DFT results

RuPtAgGa in F-43m, on the lattice of RuPtAgAl / PBEsol / mean nearest-neighbor separation 2.667 angstrom / avg. NN distance at the Ga site (8 neighbors) 2.667 angstrom
alpha-WC, +3% biaxial strain in the (0001) plane, other dimensions held / PBEsol / mean nearest-neighbor separation 2.229 angstrom / minimum first-shell coordination distance d_min of C 2.229 angstrom / longest C–X distance (X = first-shell neighbor) 2.229 angstrom
tetragonal GaCu2 intermetallic in I4/mmm, tetragonal, on the lattice of ScCu2 / PBEsol / mean nearest-neighbor separation 2.655 angstrom / avg. NN distance at the Ga site (10 neighbors) 2.702 angstrom
cubic WRu2Al intermetallic in Fm-3m, cubic, on the lattice of NbRu2Al / PBEsol / mean nearest-neighbor separation 2.651 angstrom / avg. NN distance at the W site (8 neighbors) 2.651 angstrom